Calculated properties

r2SCAN predicts that Cd substituting for Al in CaMgAl4 (space group F-43m) (3.12% Cd) has a DOS within ~0.4 eV of E_F of 0.465 states/eV per atom.

HSE12s predicts that the neutral fluorine self-interstitial (F_i) in Sr2Zr2Sb2OF2 (space group I4/mmm) (cell size N_atoms = 36) has a DOS within ~0.4 eV of E_F of 0.230 states/eV per atom.

r2SCAN gives phosphorus incorporated on the nitrogen sublattice (P_N) in calcium nickel nitride CaNiN (space group P42/mmc) (1 of 8 replaced) a DOS within ~0.4 eV of E_F of 0.478 states/eV per atom.

HISS gives Bi substituting for Al (site 1 of 2) in D022 VAl3 (1 in 27) (remark: doubtful: the average over energy may be far from the value at the Fermi level itself, and can even change the other way) a DOS within ~0.4 eV of E_F of 0.165 states/eV per atom.

rMS-RPBEl predicts that TaTiRu4Rh2Al4 (space group I4mm) has a DOS within ~0.4 eV of E_F of 0.297 states/eV per atom.

LDA gives platinum incorporated on the cobalt sublattice (Pt_Co) (4-fold site) in iron cobalt phosphide FeCo6P4 (space group P-6m2) (1 of 18 replaced) (remark: not the ground state) a DOS within ~0.4 eV of E_F of 0.845 states/eV per atom, a spin polarization around the Fermi energy of -38.70 %, a net spin magnetization integrated over the cell of 7.374 Bohr magnetons and a maximum site-projected spin moment of 2.651 Bohr magnetons.

LDA gives the nickel aluminum phosphide Ni2AlP (space group P21/c) a DOS within ~0.4 eV of E_F of 0.322 states/eV per atom.

rVV10 gives a neutral selenium vacancy (V_Se) (site 3 of 4) in tin platinum selenide SnPt3Se8 (space group C2/m) (cell size N_atoms = 24) (remark: doubtful: it relaxed to a cell whose proportions differ from the given one's by over 8%) a DOS within ~0.4 eV of E_F of 0.341 states/eV per atom.

rVV10 predicts that the niobium tungsten molybdenum selenide NbWMo2Se8 (space group Cm) has a DOS within ~0.4 eV of E_F of 0.370 states/eV per atom.

PBEsol predicts that copper incorporated on the arsenic sublattice (Cu_As) in Ag3AsO4 (space group P-43n) (1 of 4 replaced) has a DOS within ~0.4 eV of E_F of 0.499 states/eV per atom, a spin polarization around the Fermi energy of -25.68 %, a net spin magnetization integrated over the cell of 3.932 Bohr magnetons and a maximum site-projected spin moment of 0.758 Bohr magnetons.

r2SCAN+D3(BJ) gives intermetallic Ag7Al (space group C2/m) a DOS within ~0.4 eV of E_F of 0.277 states/eV per atom.

HSE06 predicts that the tantalum nickel boride Ta17NiB12 (space group Amm2) has a DOS within ~0.4 eV of E_F of 0.270 states/eV per atom.